Computed values

When a single Ti adatom on Ta(110) under 3% of biaxial compression is calculated with transition-state theory on RPBE with r2SCAN+rVV10's prefactor (remark: not checked against measurements; functionals disagree on its spin), the jump rate per path along the easiest diffusion direction at 25 °C is 1.9e+09 s⁻¹, the jump rate per path along the easiest diffusion direction at 100 °C is 7.7e+09 s⁻¹, the jump rate per path along the easiest diffusion direction at 250 °C is 3.7e+10 s⁻¹ and the jump rate per path along the easiest diffusion direction at 400 °C is 8.8e+10 s⁻¹.
When a single N adatom on Al(110) is calculated with transition-state theory on PBEsol with r2SCAN+rVV10's prefactor (remark: the same calculation in r2SCAN+rVV10 missed its lab check on barriers), the jump rate per path along the easiest diffusion direction at 25 °C is 68 s⁻¹, the jump rate per path along the easiest diffusion direction at 100 °C is 12000 s⁻¹, the jump rate per path along the easiest diffusion direction at 250 °C is 4.6e+06 s⁻¹ and the jump rate per path along the easiest diffusion direction at 400 °C is 1.3e+08 s⁻¹.
We ran transition-state theory on rev-vdW-DF2 on a single Zn adatom on α-quartz SiO2(0001) with 9.7 geminal silanols per nm² (remark: the same calculation in r2SCAN+rVV10 missed its lab check on barriers; the adatom is only metastable, as it can react with the surface; the prefactor is assumed, and may be tenfold off; only a scale, as the barrier is under 3 kT) and found that its jump rate per path along the easiest diffusion direction at 25 °C is 1.7e+12 s⁻¹, its jump rate per path along the easiest diffusion direction at 100 °C is 2.7e+12 s⁻¹, its jump rate per path along the easiest diffusion direction at 250 °C is 5.1e+12 s⁻¹ and its jump rate per path along the easiest diffusion direction at 400 °C is 7.8e+12 s⁻¹.
When a single Na atom adsorbed on monolayer 1T-PtSe<sub>2</sub> is calculated with transition-state theory on rev-vdW-DF2 with r2SCAN+rVV10's prefactor (remark: the same calculation in r2SCAN+rVV10 missed its lab check on barriers; only a scale, as the barrier is under 3 kT), the jump rate per path along the easiest diffusion direction at 100 °C is 1.4e+11 s⁻¹, the jump rate per path along the easiest diffusion direction at 250 °C is 3.2e+11 s⁻¹ and the jump rate per path along the easiest diffusion direction at 400 °C is 5.1e+11 s⁻¹.
We ran transition-state theory on r2SCAN+rVV10 with RPBE's prefactor on a single Bi adatom on Ni(100) (remark: this method missed its lab check on barriers) and found that its jump rate per path along the easiest diffusion direction at 25 °C is 16 s⁻¹, its jump rate per path along the easiest diffusion direction at 100 °C is 2600 s⁻¹, its jump rate per path along the easiest diffusion direction at 250 °C is 860000 s⁻¹ and its jump rate per path along the easiest diffusion direction at 400 °C is 2.1e+07 s⁻¹.
When a single W adatom on the Ru(0001) surface alloy with 25 at.% Mg in the outermost layer is calculated with transition-state theory on RPBE with PBEsol's prefactor (remark: not checked against measurements; the added element's arrangement is assumed), the jump rate per path along the easiest diffusion direction at 25 °C is 4.1e-29 s⁻¹, the jump rate per path along the easiest diffusion direction at 100 °C is 6.8e-21 s⁻¹, the jump rate per path along the easiest diffusion direction at 250 °C is 1.6e-11 s⁻¹ and the jump rate per path along the easiest diffusion direction at 400 °C is 2.5e-06 s⁻¹.
When a single Ta adatom on Au(111) under 1.5% of biaxial tension is calculated with transition-state theory on RPBE (remark: not checked against measurements; the adatom is metastable, as it's lower once it enters or rearranges the surface; the prefactor is assumed, and may be tenfold off), the jump rate per path along the easiest diffusion direction at 25 °C is 1e+11 s⁻¹ and the jump rate per path along the easiest diffusion direction at 100 °C is 2.9e+11 s⁻¹.
When a single Au adatom on one-layer MoTe<sub>2</sub> is calculated with transition-state theory on PBEsol with r2SCAN+rVV10's prefactor (remark: the same calculation in r2SCAN+rVV10 missed its lab check on barriers; only a scale, as the barrier is under 3 kT), the jump rate per path along the easiest diffusion direction at 400 °C is 1.1e+11 s⁻¹.
We ran transition-state theory on RPBE with r2SCAN+rVV10's prefactor on a single O adatom on Ir(100) (remark: the same calculation in r2SCAN+rVV10 missed its lab check on barriers) and found that its jump rate per path along the easiest diffusion direction at 25 °C is 1.7e+06 s⁻¹, its jump rate per path along the easiest diffusion direction at 100 °C is 3.7e+07 s⁻¹, its jump rate per path along the easiest diffusion direction at 250 °C is 1.3e+09 s⁻¹ and its jump rate per path along the easiest diffusion direction at 400 °C is 9.4e+09 s⁻¹.
We ran transition-state theory on HSE06//r2SCAN+rVV10 with r2SCAN+rVV10's prefactor on a single Mn adatom on monolayer MoSe2 (remark: the same calculation in r2SCAN+rVV10 missed its lab check on barriers) and found that its jump rate per path along the easiest diffusion direction at 25 °C is 6.6e+09 s⁻¹, its jump rate per path along the easiest diffusion direction at 100 °C is 2.4e+10 s⁻¹ and its jump rate per path along the easiest diffusion direction at 250 °C is 1e+11 s⁻¹.
When Mg_1 on Os(0001) is calculated with transition-state theory on RPBE with r2SCAN+rVV10's prefactor (remark: the same calculation in r2SCAN+rVV10 missed its lab check on barriers; only a scale, as the barrier is under 3 kT), the jump rate per path along the easiest diffusion direction at 100 °C is 1.7e+11 s⁻¹, the jump rate per path along the easiest diffusion direction at 250 °C is 3.8e+11 s⁻¹ and the jump rate per path along the easiest diffusion direction at 400 °C is 5.9e+11 s⁻¹.
When a single Mn atom adsorbed on the Cu(110) surface at a biaxial tensile strain of 1.5% is calculated with transition-state theory on PBEsol with r2SCAN+rVV10's prefactor (remark: not checked against measurements; only a scale, as the barrier is under 3 kT), the jump rate per path along the easiest diffusion direction at 400 °C is 1.4e+11 s⁻¹.